Computed values

Within r2SCAN+rVV10, a surface N atom (bonded to 3 Ga, and to Si of the adsorbate; level with the adsorbate-free surface's top heavy atom; one of 2 alike) beside reacted Si2H6 (split into H4Si2 (on N) and 2 × H (on Ga)) on pristine GaN(10-10) (coverage 1.01 per nm²) (remark: other products may be lower) is found to have a shortest bond length N-Ga of 1.96 Å, a longest bond length N-Ga of 2.04 Å and a bond length N-Si (to the adsorbate) of 1.74 Å.